Ni3Pt (space group Cmmm, #65), neutral Ni-site vacancy (site 2 of 3), 32-atom cell, Ni-rich / DFT (PBEsol) / defect formation energy: 1.53 eV
TaIrSi (space group Pnma), Al substituting for Si, 1 in 8 / DFT (PBEsol) / electronic density of states near the Fermi level (within about 0.4 eV): 0.371 states/eV per atom
K6H4ClF (space group C2/m) / GW (G0W0 from PBEsol) / calculated bandgap energy: 5.91 eV
MoCr3Nb2 (space group R-3m, #166) / HSE12s / calculated bandgap energy: 0.00 eV
Sn2In3PtSr3 (space group P-62m, #189) / DFT-LDA / electronic density of states near the Fermi level (within about 0.4 eV): 0.461 states/eV per atom
MgSr4Ba5 (space group P4/mmm, #123) / PET-OMat-S (machine-learned potential) / E_form: 0.00 eV atom⁻¹
WNbTa2C2 (space group P3m1, #156) / DFT-LDA (remark: doubtful: it includes the strain energy of another functional's geometry) / E_form: -0.46 eV atom⁻¹
Cu2Ag5Co7 (space group P3m1, #156), Ni at the Co position (site 1 of 7), 3.57% Ni / TASK / electronic density of states near the Fermi level (within about 0.4 eV): 0.576 states/eV per atom / DOS spin polarization near EF: -60.71 % / total magnetization of the cell: 51.66 Bohr magnetons / largest atomic spin magnetic moment: 2.027 Bohr magnetons
MnRhP (space group Pnma), (010) surface, 7.2 Å film / r2SCAN meta-GGA / net spin moment: 1.26 μB per atom
Hg2CdSTe2 (space group Imm2, #44), (100) surface plane, 8.9 Å film / r2SCAN meta-GGA / E_vac − E_VBM: 5.33 eV
NiRhLaP2 (space group P4/nmm, #129) / TM / electronic density of states near the Fermi level (within about 0.2 eV): 0.378 states/eV per atom
Hf3S3Se2Te, freestanding sheet / HSE06 hybrid DFT (remark: doubtful) / electron affinity (EA): 4.72 eV
BaRhPtIn2 (space group P4/nmm), (100) surface, 4.6 Å film / HSE06 hybrid DFT / calculated bandgap energy: 0.00 eV
Hg2SiTe4 (space group I-4), Au substituting for Hg (site 2 of 2), 1 in 10 / DFT (PBEsol) / calculated largest Eg near the Fermi energy: 0.444 eV / calculated energy gap between occupied and unoccupied states: 0.000 eV
KClF2 (space group R-3m, #166) / PET-MAD-S 1.6+D3(BJ) (machine-learned potential) / min. optical phonon freq. at Γ (imag. as negative): 86.25 1/cm
antifluorite dimagnesium germanide (space group Fm-3m, #225), Rh at the Mg position, 12.5% Rh / DFT (PBEsol) / calculated energy gap between occupied and unoccupied states: 0.000 eV
Ag2Zr (space group I4/mmm, #139), (100) surface plane, 8.8 Å film / r²SCAN+SOC / surface energy per unit area: 1.68 J/m²
Ga2CaBaSi2 (space group P63/mmc, #194), neutral Ga-site vacancy, 36-atom cell / r²SCAN+SOC / electronic density of states near the Fermi level (within about 0.4 eV): 0.356 states/eV per atom
chalcopyrite copper indium ditelluride, Zr at the In position, 1 in 10 / HSE06 hybrid DFT (remark: doubtful) / substitution energy E_sub: -0.03 eV
AlAuLu (space group P31m, #157) / DFT (PBEsol) / electronic density of states near the Fermi level (within about 0.4 eV): 0.489 states/eV per atom
MoTiC2 (space group R-3m, #166), (10-10) surface plane, 5.3 Å film / DFT (PBEsol) / surface energy per unit area: 3.51 J/m²
Co4Ir3 (space group P-1, #2), (001) surface plane, 11.6 Å film / DFT (PBEsol) / average nearest-neighbor distance: 2.473 angstrom / vertical distance between the film's topmost and bottommost nuclei: 10.57 angstrom / minimum interatomic distance: 2.371 angstrom
ScNi2Sb (space group Fm-3m), (110) surface, 4.4 Å film / DFT (PBEsol) / surface energy per unit area: 1.25 J/m²
V3TiO8 (space group Immm, #71) / GAM (remark: doubtful: it includes the strain energy of another functional's geometry) / VO2–TiO2 mixing energy (Pnnm endmembers as reference): 17.12 meV/atom
SrY4In5 (space group P4/mmm), (110) surface, 8.0 Å film / r2SCAN meta-GGA / average nearest-neighbor distance: 3.245 angstrom / vertical distance between the film's topmost and bottommost nuclei: 6.112 angstrom / minimum interatomic distance: 3.173 angstrom
Nb3S4 (space group P63/m, #176), K at the Nb position, 1 in 12 / DFT (PBEsol) / electronic density of states near the Fermi level (within about 0.4 eV): 0.421 states/eV per atom
AuKRbAs (space group Ama2, #40) / DFT (PBEsol) / a-axis lattice constant: 6.278 angstrom / unit-cell edge length b: 7.623 angstrom / c lattice constant: 10.15 angstrom / calculated density: 5.423 g/cm^3 / average nearest-neighbor distance: 2.955 angstrom / minimum interatomic distance: 2.491 angstrom
zirconium monosulfide (space group I41md, #109), W at the Zr position, 1 in 18 / GFN1-xTB (tight binding) / calculated energy gap between occupied and unoccupied states: 0.000 eV
In4PAsSb2 (space group P3m1, #156), Te at the As position, 1 in 4 / HSE06 hybrid DFT / calculated energy gap between occupied and unoccupied states: 0.000 eV
CoRh2W (space group Amm2, #38), Cu at the Co position, 1 in 8 / DFT (PBEsol) / electronic density of states near the Fermi level (within about 0.4 eV): 0.722 states/eV per atom / DOS spin polarization near EF: -3.99 % / total magnetization of the cell: 3.841 Bohr magnetons / largest atomic spin magnetic moment: 0.679 Bohr magnetons
Cd2K2F2BrCl3 (space group Pm, #6) / SevenNet-0+D3(BJ) (machine-learned potential) / Debye temperature derived from elastic moduli: 114.2 K
half-Heusler YPdBi (space group F-43m), neutral Y-on-Bi antisite, 24-atom cell, from the pure elements / optB88-vdW (remark: doubtful: it includes the strain energy of another functional's geometry) / defect formation energy: 2.43 eV